When BaMgF4 (Cmc21) (on the r2SCAN structure) is calculated with AFQMC, under hydrostatic pressure (remark: in a supercell of 12 atoms, carried to the infinite crystal by the RPA), the incompressibility is 57 GPa. As measured, it has a bulk modulus of 60.65 GPa (orthorhombic, 293 K, adiabatic, Hill average of measured single-crystal constants, ultrasonic pulse).